Simulation summary

With HSE06, we obtain for P_C–H complex near the SiO2/4H-SiC(11-20) interface (interface 1, 2.1 Å inside the 4H-SiC) (remark: one site in one model; not checked against measurements) an Eb (positive = bound) vs. H_i at 6.8 Å depth in 4H-SiC, EF = (EV + EC)/2 of 4H-SiC of 2.42 eV and a H binding energy, interstitial reference 6.8 Å into the 4H-SiC (positive = bound), n-type limit with EF at the 4H-SiC CBM of 0.53 eV.